Simulation summary

With DFT-PBEsol, we obtain for InGa3AlN5 [R3m] (+1.6% biaxial strain in the (0001) plane, other dimensions held) a computed smallest direct gap of 0.719 eV.

With LAK, we obtain for HgTlAlSeTe3 [P1] a computed smallest direct gap of 0.925 eV.

Calculations on CdZnSi2As4 [I-4] with hybrid DFT (HSE06) yield a computed smallest direct gap of 1.661 eV.

With DFT-PBEsol, we obtain for AlIn2N3 [Imm2] a computed smallest direct gap of 0.539 eV.

Calculations on BaSrAgBi [F-43m] with GW (G₀W₀@r²SCAN) yield a computed smallest direct gap of 0.812 eV.

Calculations on ZnHfO3 [R-3] with SCAN+rVV10 (remark: doubtful: the cell isn't fully relaxed) yield a computed smallest direct gap of 4.888 eV.

With hybrid DFT (HSE06), we obtain for Rb2TlInBr4 [P2/m] (on the lattice of K2TlInBr4) a computed smallest direct gap of 3.464 eV.

Calculations on MgZn4S5 [R3m] with hybrid DFT (HSE06) yield a computed smallest direct gap of 3.380 eV and a hole mass (harmonic mean over directions) of 0.487 m_e.

Calculations on NaBa2TaO5 [Immm] with DD-RSH-CAM yield a computed smallest direct gap of 5.750 eV.

With DFT (r2SCAN), we obtain for K2HgSiSSe3 [Cm] a computed smallest direct gap of 1.384 eV.

With hybrid DFT (HSE06), we obtain for GaAl3N3P [Amm2] (at 15 GPa) a computed smallest direct gap of 0.295 eV.

Calculations on LaYTa2O8 [P2] (-2.4% biaxial strain in the (001) plane) with DFT (LDA) yield a computed smallest direct gap of 4.147 eV.

Calculations on LuAgSSe [R-3m] (+3% biaxial strain in the (11-20) plane) with optB88-vdW yield a computed smallest direct gap of 1.249 eV.

With hybrid DFT (HSE06), we obtain for Na2MgZrSe4 [P2/m] (-0.5% biaxial strain in the (010) plane) a computed smallest direct gap of 1.496 eV.

Calculations on K2CdZrO4 [I-4] with GW (G₀W₀@HSE06) yield a computed smallest direct gap of 5.390 eV.

Calculations on YInCO [R-3m] with HSE12 yield a computed smallest direct gap of 1.544 eV, a hole mass (harmonic mean over directions) of 0.287 m_e, a shear modulus (Hill average) of 82.69 GPa, a Young's modulus (Hill average) of 208.0 GPa, an elastic constant C11 of 286.8 GPa and an elastic constant C12 of 73.38 GPa.